Calculated properties

DFT (r2SCAN) run on gallium zinc oxide (amorphous, 2 Ga per 1 Zn), O atom (bonded to 3 Ga; 2.94 Å from the defect) at an O vacancy holding one H (charge +1; as H on metal; the missing O was bonded to 3 Ga; nearest metals Ga at 1.6 Å, Ga at 2.2 Å, Ga at 2.7 Å, Zn at 3.2 Å and Ga at 3.5 Å) (remark: such values missed their lab check; a learned potential made the glass) finished: electric quadrupole coupling constant C_Q of the O-17 nucleus = 5.53 MHz, quadrupolar asymmetry parameter ηQ = 0.50
LAK on r²SCAN geometries run on indium zinc oxide (amorphous, 1 In per 1 Zn), O atom (bonded to 2 In and 3 Zn; 3.18 Å from the defect) at an O vacancy with one H 2.2 Å away (charge -1; as H on metal; the missing O was bonded to 2 In and 1 Zn; the metals nearest to the vacant site are In at 1.6 Å, In at 1.8 Å, Zn at 2.3 Å, In at 3.2 Å and In at 3.3 Å) (remark: such values missed their lab check; a learned potential made the glass; the structure isn't a minimum in HSE06; it may ionize in a larger cell; metals trap two of the electrons, and in HSE06 such forms are almost never as stable as charge +1) finished: electric quadrupole coupling constant C_Q of the O-17 nucleus = -1.87 MHz